Simulation summary

A W–C defect pair (W<sub>Hf</sub>–C<sub>O</sub>) in monoclinic HfO<sub>2</sub> (P2<sub>1</sub>/c, #14) (charge -2, spin 1, on the O site with 4 Hf at a mean 2.20 Å, about C1 symmetry, nucleus: Hf with 6 O at 2.06 to 2.28 Å and 1 C at 2.17 Å, 3.24 Å from the atom with the most spin) was studied in HSE06 (remark: hardly checked against measurements for such a metal; the isotropic part lacks core polarization), where its isotropic hyperfine coupling constant of ¹⁷⁷Hf equals 17.2 MHz and its axial part (A∥ − A<sub>iso</sub>)/2 of the ¹⁷⁷Hf hyperfine tensor equals 0.73 MHz.